Simulation summary

DFT (PBEsol) run on MgGa2GeN4 (Pmm2) finished: effective mass of electrons = 0.18 m0
DFT (PBEsol) run on KLaSn2O6 (Amm2), +2% biaxial strain in the (010) plane finished: effective mass of electrons = 0.15 m0
PBE+D3(BJ) run on MgCd2HgTe4 (Cm, No. 8), +2.4% strain along the [001] axis, no transverse cell relaxation finished: effective mass of electrons = 0.07 m0
PW91 run on Ge2N2O (Cmc2_1, No. 36), +1.5% biaxial strain in (001), no Poisson relaxation finished: effective mass of electrons = 0.31 m0
GFN1-xTB (tight binding) run on MoSeS (C2/m) (remark: doubtful: it relaxed to a cell whose proportions differ from the given one's by over 8%) finished: effective mass of electrons = 0.88 m0
rVV10 run on Ge2SSe (Pmn21) (remark: doubtful) finished: effective mass of electrons = 0.33 m0
DFT (PBEsol) run on Pb2HfTiO6 (R3m, No. 160) finished: effective mass of electrons = 1.28 m0
r2SCAN meta-GGA run on ScPb2NbO6 (P4/mmm, No. 123) (remark: doubtful) finished: effective mass of electrons = 0.47 m0
DFT (PBEsol) run on In2GeSiO7 (Cm, No. 8), uniaxial strain ε = -3% along [100] finished: effective mass of electrons = 0.30 m0
r2SCAN meta-GGA run on BaSrZr2O6 (P4/mmm, No. 123) finished: effective mass of electrons = 0.50 m0
PBE+D3(BJ) run on HfZrCl8 (P-1) (remark: doubtful) finished: effective mass of electrons = 4.90 m0
DFT (PBE) run on Mg2SrSn2S5 (I4/mmm, No. 139) (remark: doubtful: the gap is so narrow that the bands may be inverted) finished: effective mass of electrons = 0.10 m0
DFT (PBEsol) run on Ga2AlP3 (Cmc21), +2.4% biaxial strain in the (100) plane finished: effective mass of electrons = 0.34 m0
DFT (PBEsol) run on CdF2, sheet finished: effective mass of electrons = 0.56 m0
BLYP run on ordered Hf0.75Zr0.25O2 (P-4m2, No. 115), (100) plane strained biaxially by -0.8% finished: effective mass of electrons = 0.95 m0
DFT (PBE) run on PbSe2O5 (lead diselenite) (P2_1/c, No. 14) finished: effective mass of electrons = 1.64 m0
r²SCAN+D3(BJ) run on Al5NP3As (Imm2, No. 44) finished: effective mass of electrons = 0.35 m0
AM05 run on Ti2N2O (Cmc2_1, No. 36), +1.5% biaxial strain in (010), no Poisson relaxation (remark: doubtful: the k-points may have missed a band edge, or a crossing of bands) finished: effective mass of electrons = 0.98 m0
GLLB-SC run on GeSiO4 (Cmmm), +0.8% uniaxial strain along [100] finished: effective mass of electrons = 0.39 m0
r2SCAN meta-GGA run on Rb2AgYCl6 (Fm-3m, No. 225), using the Rb2AgSbCl6 cell parameters finished: effective mass of electrons = 0.40 m0
r2SCAN meta-GGA run on ordered Sn0.25Ge0.75Se (Pm, No. 6), +2% strain along the [100] axis, no transverse cell relaxation (remark: doubtful) finished: effective mass of electrons = 0.24 m0
DFT-LDA run on ordered Ge1.5Si1.5N4 (Pm, No. 6), (010) plane strained biaxially by -0.8% finished: effective mass of electrons = 0.47 m0
r2SCAN meta-GGA run on CdZnSc4O8 (F-43m, No. 216), applied [110]–[001] shear of +4.5% finished: effective mass of electrons = 0.41 m0
PBEsol+D3 run on Al2PSb (P3m1) finished: effective mass of electrons = 0.16 m0